transition-state theory with Eckart tunneling on ωB97M-V//ωB97X-D3(BJ) gives the gas-phase ligand exchange SiF4 + SiH2Cl2 → SiClF3 + SiH2ClF (remark: not checked against measurements) a log10 rate constant (cm3 molecule-1 s-1, 100 °C, high-P limit) of -35.1, a log10 rate constant (cm3 molecule-1 s-1, 200 °C, high-P limit) of -30.7, a log10 rate constant (cm3 molecule-1 s-1, 300 °C, high-P limit) of -27.7 and a log10 rate constant (cm3 molecule-1 s-1, 400 °C, high-P limit) of -25.6.
transition-state theory with Eckart tunneling on r2SCAN-D4//ωB97X-D3(BJ) predicts that the vapor-phase conversion of MoCl₄ to Mo(N(CH₃)₂)Cl₃ by ligand exchange with SiH₃N(CH₃)₂ (byproduct SiH₃Cl) (remark: not checked against measurements; overstated, as the saddle lies below the reactants) has a log10 rate constant (cm3 molecule-1 s-1, 100 °C, high-P limit) of -15.6, a log10 rate constant (cm3 molecule-1 s-1, 200 °C, high-P limit) of -15.6, a log10 rate constant (cm3 molecule-1 s-1, 300 °C, high-P limit) of -15.6 and a log10 rate constant (cm3 molecule-1 s-1, 400 °C, high-P limit) of -15.5.
transition-state theory with Eckart tunneling on ωB97M-V//ωB97X-D3(BJ) gives the vapor-phase abstraction reaction of TiI₄ with hydrogen atoms producing TiI₃ and HI (remark: not checked against measurements) a log10 rate constant (cm3 molecule-1 s-1, 100 °C, high-P limit) of -10.9, a log10 rate constant (cm3 molecule-1 s-1, 200 °C, high-P limit) of -10.7, a log10 rate constant (cm3 molecule-1 s-1, 300 °C, high-P limit) of -10.5 and a log10 rate constant (cm3 molecule-1 s-1, 400 °C, high-P limit) of -10.3.
transition-state theory with Eckart tunneling on CCSD(T)//ωB97X-D3(BJ) predicts that the gas-phase reaction HF + SiH(OSiH3)3 → H2 + SiF(OSiH3)3 (second reactant: a molecular model of a hydride; surface modeled: silica) (remark: not checked against measurements) has a log10 rate constant (cm3 molecule-1 s-1, 100 °C, high-P limit) of -30.8, a log10 rate constant (cm3 molecule-1 s-1, 200 °C, high-P limit) of -27.0, a log10 rate constant (cm3 molecule-1 s-1, 300 °C, high-P limit) of -24.5 and a log10 rate constant (cm3 molecule-1 s-1, 400 °C, high-P limit) of -22.7.
transition-state theory with Eckart tunneling on PW6B95-D3(BJ)//ωB97X-D3(BJ) predicts that the gas-phase abstraction Ru(dmpd)2 + CH3 → Ru(CH3C(CH2)CHC(CH2)CH2)(dmpd) + CH4 (dmpd: 2,4-dimethylpentadienyl) (remark: not checked against measurements) has a log10 rate constant (cm3 molecule-1 s-1, 100 °C, high-P limit) of -16.6, a log10 rate constant (cm3 molecule-1 s-1, 200 °C, high-P limit) of -16.0, a log10 rate constant (cm3 molecule-1 s-1, 300 °C, high-P limit) of -15.5 and a log10 rate constant (cm3 molecule-1 s-1, 400 °C, high-P limit) of -15.1.
transition-state theory with Eckart tunneling on r2SCAN-D4//ωB97X-D3(BJ) predicts that the gas-phase ligand exchange SiH3N(CH3)2 + Al(CH3)3 → SiH3CH3 + Al(N(CH3)2)(CH3)2 (remark: not checked against measurements; overstated, as the saddle lies below the reactants) has a log10 rate constant (cm3 molecule-1 s-1, 100 °C, high-P limit) of -17.2, a log10 rate constant (cm3 molecule-1 s-1, 200 °C, high-P limit) of -17.0, a log10 rate constant (cm3 molecule-1 s-1, 300 °C, high-P limit) of -16.8 and a log10 rate constant (cm3 molecule-1 s-1, 400 °C, high-P limit) of -16.6.
transition-state theory with Eckart tunneling on PW6B95-D3(BJ)//ωB97X-D3(BJ) gives the gas-phase protolysis Ir(acac)(CO)2 + HCl → IrCl(CO)2 + Hacac (Hacac: acetylacetone (enol), acac: acetylacetonate) (remark: the same calculation in ωB97M-V missed its lab check on rates) a log10 rate constant (cm3 molecule-1 s-1, 100 °C, high-P limit) of -23.8, a log10 rate constant (cm3 molecule-1 s-1, 200 °C, high-P limit) of -21.5, a log10 rate constant (cm3 molecule-1 s-1, 300 °C, high-P limit) of -20.0 and a log10 rate constant (cm3 molecule-1 s-1, 400 °C, high-P limit) of -18.9.
transition-state theory with Eckart tunneling on ωB97M-V//ωB97X-D3(BJ) gives the gas-phase silylation NbF5 + Si2H6 → Nb(SiH3)F4 + SiH3F (remark: not checked against measurements; part of the path wasn't followed, so the barrier may be higher) a log10 rate constant (cm3 molecule-1 s-1, 100 °C, high-P limit) of -28.8, a log10 rate constant (cm3 molecule-1 s-1, 200 °C, high-P limit) of -25.8, a log10 rate constant (cm3 molecule-1 s-1, 300 °C, high-P limit) of -23.8 and a log10 rate constant (cm3 molecule-1 s-1, 400 °C, high-P limit) of -22.3.
transition-state theory with Eckart tunneling on ωB97M-V//ωB97X-D3(BJ) gives the gas-phase insertion GeCl4 + SiCl2 → GeCl3SiCl3 (remark: this method missed its lab check on rates; may be far slower at low pressure) a log10 rate constant (cm3 molecule-1 s-1, 100 °C, high-P limit) of -20.2, a log10 rate constant (cm3 molecule-1 s-1, 200 °C, high-P limit) of -19.1, a log10 rate constant (cm3 molecule-1 s-1, 300 °C, high-P limit) of -18.3 and a log10 rate constant (cm3 molecule-1 s-1, 400 °C, high-P limit) of -17.7.
transition-state theory with Eckart tunneling on r2SCAN-D4//ωB97X-D3(BJ) gives the protolytic ligand substitution of MoF₆(g) with (CH₃)₃CNH₂(g) that produces Mo((CH₃)₃CNH)F₅(g) and releases HF(g) (remark: the same calculation in ωB97M-V missed its lab check on rates) a log10 rate constant (cm3 molecule-1 s-1, 100 °C, high-P limit) of -23.7, a log10 rate constant (cm3 molecule-1 s-1, 200 °C, high-P limit) of -21.9, a log10 rate constant (cm3 molecule-1 s-1, 300 °C, high-P limit) of -20.7 and a log10 rate constant (cm3 molecule-1 s-1, 400 °C, high-P limit) of -19.9.
transition-state theory with Eckart tunneling on PBE0-D3(BJ)//ωB97X-D3(BJ) predicts that the silylation channel of the gas-phase Al(CH₃)₃ + SiHCl₃ reaction leading to Al(SiCl₃)(CH₃)₂ + CH₄ (remark: not checked against measurements) has a log10 rate constant (cm3 molecule-1 s-1, 100 °C, high-P limit) of -26.9, a log10 rate constant (cm3 molecule-1 s-1, 200 °C, high-P limit) of -24.4, a log10 rate constant (cm3 molecule-1 s-1, 300 °C, high-P limit) of -22.6 and a log10 rate constant (cm3 molecule-1 s-1, 400 °C, high-P limit) of -21.4.
transition-state theory with Eckart tunneling on ωB97M-V//ωB97X-D3(BJ) gives the protonolysis reaction TiI₄(g) + HCl(g) → TiClI₃(g) + HI(g) (remark: this method missed its lab check on rates) a log10 rate constant (cm3 molecule-1 s-1, 100 °C, high-P limit) of -20.8, a log10 rate constant (cm3 molecule-1 s-1, 200 °C, high-P limit) of -18.9, a log10 rate constant (cm3 molecule-1 s-1, 300 °C, high-P limit) of -17.6 and a log10 rate constant (cm3 molecule-1 s-1, 400 °C, high-P limit) of -16.7.
transition-state theory with Eckart tunneling on PW6B95-D3(BJ)//ωB97X-D3(BJ) predicts that the gas-phase abstraction Ru(dmbd)(CO)3 + NH2 → Ru(CH3C(CH2)C(CH2)CH2)(CO)3 + NH3 (dmbd: 2,3-dimethylbutadiene) (remark: not checked against measurements) has a log10 rate constant (cm3 molecule-1 s-1, 100 °C, high-P limit) of -15.5, a log10 rate constant (cm3 molecule-1 s-1, 200 °C, high-P limit) of -15.1, a log10 rate constant (cm3 molecule-1 s-1, 300 °C, high-P limit) of -14.8 and a log10 rate constant (cm3 molecule-1 s-1, 400 °C, high-P limit) of -14.6.
transition-state theory with Eckart tunneling on ωB97M-V//ωB97X-D3(BJ) gives the gas-phase protolysis Ru(C2H5)Cp(CO)2 + HI → Ru(C2H5)I(CO)2 + CpH (remark: this method missed its lab check on rates) a log10 rate constant (cm3 molecule-1 s-1, 100 °C, high-P limit) of -29.9, a log10 rate constant (cm3 molecule-1 s-1, 200 °C, high-P limit) of -26.5, a log10 rate constant (cm3 molecule-1 s-1, 300 °C, high-P limit) of -24.3 and a log10 rate constant (cm3 molecule-1 s-1, 400 °C, high-P limit) of -22.7.
transition-state theory with Eckart tunneling on ωB97M-V//ωB97X-D3(BJ) predicts that the gas-phase protolysis CoCp2 + HCl → CoCpCl + CpH (remark: this method missed its lab check on rates; a lower saddle may exist; needs a change of spin, so may be far slower; a path in another spin may be far faster) has a decadic logarithm of the limiting high-pressure rate coefficient k∞ (cm³ molecule⁻¹ s⁻¹) for reaction on the doublet surface at 100 °C of -28.1, a decadic logarithm of the limiting high-pressure rate coefficient k∞ (cm³ molecule⁻¹ s⁻¹) for reaction on the doublet surface at 200 °C of -24.9, a decadic logarithm of the limiting high-pressure rate coefficient k∞ (cm³ molecule⁻¹ s⁻¹) for reaction on the doublet surface at 300 °C of -22.8 and a decadic logarithm of the limiting high-pressure rate coefficient k∞ (cm³ molecule⁻¹ s⁻¹) for reaction on the doublet surface at 400 °C of -21.3.
transition-state theory with Eckart tunneling on ωB97M-V//ωB97X-D3(BJ) predicts that the protonolysis reaction SiCl₄(g) + (CH₃)₃CNH₂(g) → SiCl₃NHC(CH₃)₃(g) + HCl(g) (remark: this method missed its lab check on rates) has a log10 rate constant (cm3 molecule-1 s-1, 100 °C, high-P limit) of -22.6, a log10 rate constant (cm3 molecule-1 s-1, 200 °C, high-P limit) of -21.0, a log10 rate constant (cm3 molecule-1 s-1, 300 °C, high-P limit) of -20.0 and a log10 rate constant (cm3 molecule-1 s-1, 400 °C, high-P limit) of -19.3.
transition-state theory with Eckart tunneling on r2SCAN-D4//ωB97X-D3(BJ) gives the gas-phase reaction SiCl3(CH2CH2CH3) + Si(OH)(OSiH3)3 → Si(OSiH3)3(OSiCl2(CH2CH2CH3)) + HCl (second reactant: a molecular model of a lone silanol; surface modeled: silica) (remark: not checked against measurements; part of the path wasn't followed, so the barrier may be higher) a log10 rate constant (cm3 molecule-1 s-1, 100 °C, high-P limit) of -25.4, a log10 rate constant (cm3 molecule-1 s-1, 200 °C, high-P limit) of -23.8, a log10 rate constant (cm3 molecule-1 s-1, 300 °C, high-P limit) of -22.8 and a log10 rate constant (cm3 molecule-1 s-1, 400 °C, high-P limit) of -22.0.
transition-state theory with Eckart tunneling on PBE0-D3(BJ)//ωB97X-D3(BJ) predicts that the gas-phase protolysis Ir(C2H4)2Cp + CH3OH → Ir(C2H4)2(CH3O) + CpH (remark: the same calculation in ωB97M-V missed its lab check on rates) has a log10 rate constant (cm3 molecule-1 s-1, 100 °C, high-P limit) of -35.6, a log10 rate constant (cm3 molecule-1 s-1, 200 °C, high-P limit) of -29.8, a log10 rate constant (cm3 molecule-1 s-1, 300 °C, high-P limit) of -26.4 and a log10 rate constant (cm3 molecule-1 s-1, 400 °C, high-P limit) of -24.5.
transition-state theory with Eckart tunneling on CCSD(T)//ωB97X-D3(BJ) gives the gas-phase protolysis TaCl5 + N2H4 → Ta(NH2NH)Cl4 + HCl (remark: the same calculation in ωB97M-V missed its lab check on rates; overstated, as the saddle lies below the reactants; its basis overbinds saddles with such heavy atoms, so the barrier is probably too low) a log10 rate constant (cm3 molecule-1 s-1, 100 °C, high-P limit) of -14.9, a log10 rate constant (cm3 molecule-1 s-1, 200 °C, high-P limit) of -15.0, a log10 rate constant (cm3 molecule-1 s-1, 300 °C, high-P limit) of -15.0 and a log10 rate constant (cm3 molecule-1 s-1, 400 °C, high-P limit) of -15.0.
transition-state theory with Eckart tunneling on PW6B95-D3(BJ)//ωB97X-D3(BJ) predicts that the oxidative addition Ru(CH₂CHCHCH₂)(CO)₂(g) + Si₂H₆(g) → Ru(CH₂CHCHCH₂)(SiH₃)₂(CO)₂(g) (remark: the same calculation in ωB97M-V missed its lab check on rates; overstated, as the saddle lies below the reactants; may be far slower at low pressure) has a log10 rate constant (cm3 molecule-1 s-1, 100 °C, high-P limit) of -12.1, a log10 rate constant (cm3 molecule-1 s-1, 200 °C, high-P limit) of -12.8, a log10 rate constant (cm3 molecule-1 s-1, 300 °C, high-P limit) of -13.2 and a log10 rate constant (cm3 molecule-1 s-1, 400 °C, high-P limit) of -13.5.
transition-state theory with Eckart tunneling on PBE0-D3(BJ)//ωB97X-D3(BJ) predicts that the gas-phase silylation SiH2I2 + SiH4 → SiH3SiHI2 + H2 (remark: not checked against measurements) has a log10 rate constant (cm3 molecule-1 s-1, 100 °C, high-P limit) of -46.1, a log10 rate constant (cm3 molecule-1 s-1, 200 °C, high-P limit) of -39.2, a log10 rate constant (cm3 molecule-1 s-1, 300 °C, high-P limit) of -34.6 and a log10 rate constant (cm3 molecule-1 s-1, 400 °C, high-P limit) of -31.3.
transition-state theory with Eckart tunneling on ωB97M-V//ωB97X-D3(BJ) predicts that the gas-phase ligand exchange Rh(MeCp)(chd) + AlH3 → RhH(chd) + AlH2(MeCp) (chd: 1,3-cyclohexadiene) (remark: not checked against measurements; in ωB97M-V at 300 °C it's limited by the products' separation, so only an upper bound; one step's saddle wasn't found in DFT) has a log10 rate constant (cm3 molecule-1 s-1, 100 °C, high-P limit) of -27.3, a log10 rate constant (cm3 molecule-1 s-1, 200 °C, high-P limit) of -22.9, a log10 rate constant (cm3 molecule-1 s-1, 300 °C, high-P limit) of -20.0 and a log10 rate constant (cm3 molecule-1 s-1, 400 °C, high-P limit) of -17.9.
transition-state theory with Eckart tunneling on PW6B95-D3(BJ)//ωB97X-D3(BJ) gives the gas-phase silylation Sc(MeCp)3 + SiH4 → Sc(MeCp)2(SiH3) + MeCpH (MeCpH: 1-methylcyclopentadiene) (remark: not checked against measurements) a log10 rate constant (cm3 molecule-1 s-1, 100 °C, high-P limit) of -27.2, a log10 rate constant (cm3 molecule-1 s-1, 200 °C, high-P limit) of -24.3, a log10 rate constant (cm3 molecule-1 s-1, 300 °C, high-P limit) of -22.4 and a log10 rate constant (cm3 molecule-1 s-1, 400 °C, high-P limit) of -21.0.
transition-state theory with Eckart tunneling on ωB97M-V//ωB97X-D3(BJ) predicts that the gas-phase reaction Si(CH3)3(OCH3) + Si(OH)(OSiH3)3 → Si(CH3)3(OSi(OSiH3)3) + CH3OH (second reactant: a molecular model of a lone silanol; surface modeled: silica) (remark: not checked against measurements) has a log10 rate constant (cm3 molecule-1 s-1, 100 °C, high-P limit) of -30.3, a log10 rate constant (cm3 molecule-1 s-1, 200 °C, high-P limit) of -27.7, a log10 rate constant (cm3 molecule-1 s-1, 300 °C, high-P limit) of -25.9 and a log10 rate constant (cm3 molecule-1 s-1, 400 °C, high-P limit) of -24.6.
transition-state theory with Eckart tunneling on ωB97M-V//ωB97X-D3(BJ) predicts that the oxidative addition RhCl(CO)₂(g) + H₂(g) → RhH₂Cl(CO)₂(g) (remark: this method missed its lab check on rates; overstated, as the saddle lies below the reactants; may be far slower at low pressure) has a log10 rate constant (cm3 molecule-1 s-1, 100 °C, high-P limit) of -8.8, a log10 rate constant (cm3 molecule-1 s-1, 200 °C, high-P limit) of -9.0, a log10 rate constant (cm3 molecule-1 s-1, 300 °C, high-P limit) of -9.3 and a log10 rate constant (cm3 molecule-1 s-1, 400 °C, high-P limit) of -9.6.
transition-state theory with Eckart tunneling on PBE0-D3(BJ)//ωB97X-D3(BJ) gives MoO₂Br₂ + CH₄ → Mo(CH₃O)(OH)Br₂ (addition, gas phase) (remark: not checked against measurements; needs a change of spin, so may be far slower; may be far slower at low pressure; a path in another spin may be far faster) a common logarithm of the limiting high-pressure second-order rate constant in cm³/(molecule·s) at 100 °C via the singlet pathway of -58.0, a common logarithm of the limiting high-pressure second-order rate constant in cm³/(molecule·s) at 200 °C via the singlet pathway of -48.5, a common logarithm of the limiting high-pressure second-order rate constant in cm³/(molecule·s) at 300 °C via the singlet pathway of -42.3 and a common logarithm of the limiting high-pressure second-order rate constant in cm³/(molecule·s) at 400 °C via the singlet pathway of -38.0.
transition-state theory with Eckart tunneling on ωB97M-V//ωB97X-D3(BJ) predicts that the silylation channel of the gas-phase ScCl₃ + SiH₄ reaction leading to Sc(SiH₃)Cl₂ + HCl (remark: not checked against measurements; in ωB97M-V at 300 °C it's limited by the products' separation, so only an upper bound) has a log10 rate constant (cm3 molecule-1 s-1, 100 °C, high-P limit) of -38.9, a log10 rate constant (cm3 molecule-1 s-1, 200 °C, high-P limit) of -32.4, a log10 rate constant (cm3 molecule-1 s-1, 300 °C, high-P limit) of -28.1 and a log10 rate constant (cm3 molecule-1 s-1, 400 °C, high-P limit) of -25.2.
transition-state theory with Eckart tunneling on ωB97M-V//ωB97X-D3(BJ) gives the gas-phase silylation MoH2Cp2 + SiH2Cl2 → MoH(SiHCl2)Cp2 + H2 (remark: not checked against measurements) a log10 rate constant (cm3 molecule-1 s-1, 100 °C, high-P limit) of -36.8, a log10 rate constant (cm3 molecule-1 s-1, 200 °C, high-P limit) of -31.9, a log10 rate constant (cm3 molecule-1 s-1, 300 °C, high-P limit) of -28.7 and a log10 rate constant (cm3 molecule-1 s-1, 400 °C, high-P limit) of -26.4.
transition-state theory with Eckart tunneling on r2SCAN-D4//ωB97X-D3(BJ) predicts that the protonolysis reaction WOF₄(g) + HI(g) → WOF₃I(g) + HF(g) (remark: the same calculation in ωB97M-V missed its lab check on rates) has a log10 rate constant (cm3 molecule-1 s-1, 100 °C, high-P limit) of -20.4, a log10 rate constant (cm3 molecule-1 s-1, 200 °C, high-P limit) of -18.9, a log10 rate constant (cm3 molecule-1 s-1, 300 °C, high-P limit) of -17.8 and a log10 rate constant (cm3 molecule-1 s-1, 400 °C, high-P limit) of -17.1.
transition-state theory with Eckart tunneling on ωB97M-V//ωB97X-D3(BJ) gives the gas-phase abstraction MoO2Cl2 + SiCl3 → MoO2Cl + SiCl4 (remark: not checked against measurements; overstated, as the saddle lies below the reactants) a log10 rate constant (cm3 molecule-1 s-1, 100 °C, high-P limit) of -14.7, a log10 rate constant (cm3 molecule-1 s-1, 200 °C, high-P limit) of -14.8, a log10 rate constant (cm3 molecule-1 s-1, 300 °C, high-P limit) of -14.9 and a log10 rate constant (cm3 molecule-1 s-1, 400 °C, high-P limit) of -15.0.
transition-state theory with Eckart tunneling on r2SCAN-D4//ωB97X-D3(BJ) predicts that the gas-phase oxidative addition RhCl(CO)2 + HI → RhHClI(CO)2 (remark: the same calculation in ωB97M-V missed its lab check on rates; in ωB97M-V at 300 °C it's limited by collisions, so only an upper bound; overstated, as the saddle lies below the reactants; may be far slower at low pressure) has a log10 rate constant (cm3 molecule-1 s-1, 100 °C, high-P limit) of -9.6, a log10 rate constant (cm3 molecule-1 s-1, 200 °C, high-P limit) of -9.6, a log10 rate constant (cm3 molecule-1 s-1, 300 °C, high-P limit) of -9.5 and a log10 rate constant (cm3 molecule-1 s-1, 400 °C, high-P limit) of -9.6.
transition-state theory with Eckart tunneling on CCSD(T)//ωB97X-D3(BJ) gives gas-phase ligand exchange between BCl₃ and Si₂H₆ to form BHCl₂ and SiH₃SiH₂Cl (remark: not checked against measurements) a log10 rate constant (cm3 molecule-1 s-1, 100 °C, high-P limit) of -28.7, a log10 rate constant (cm3 molecule-1 s-1, 200 °C, high-P limit) of -25.5, a log10 rate constant (cm3 molecule-1 s-1, 300 °C, high-P limit) of -23.5 and a log10 rate constant (cm3 molecule-1 s-1, 400 °C, high-P limit) of -22.0.